With MACE-MPA-0 (machine-learned potential), we obtain for InGa2Al2Sb5 (Imm2) a V/N of 31 Å3/atom.